Calculated properties

Compound, Symmetry, System, Theory, Remark, Substitutional energy [eV]
La2BiO2, I4/mmm, "Pb substituting for Bi, 1 in 5", PBEsol, -, 0.75
GeSi₄, Cm, "In substituting for Ge (In(Ge)) (site 2 of 2), 1 out of 6", PBE, -, 1.17
Mg₃ZnS₄, P6̄m2, "Al substituting for Zn (Al(Zn)), 1 out of 4", PBEsol, -, 0.26
WMoTe4, P-6m2, "I substituting for Te (next to 3 Mo), 1 in 16", LDA, doubtful: it includes the strain energy of another functional's geometry, 0.42
Ti, Fm3̄m, "substitutional In impurity (In(Ti)), 1 out of 27", PET-MAD-S 1.6 (machine-learned potential), -, -1.15
2H beta-GaSe, -, "Ge substituting for Ga (Ge(Ga)), -0.8% biaxial strain in the (0001) plane, 1/16 doping", MACE-MPA-0+D3(BJ) (machine-learned potential), -, 0.94
GeSi₅, P3m1, "Sb substituting for Ge (Sb(Ge)) (site 2 of 2), 1 out of 6", PBE, -, 1.14
ZrAl₃, C2/m, "Hf substituting for Zr (Hf(Zr)), 1 out of 8", PBE, doubtful: it includes the strain energy of another functional's geometry, 0.38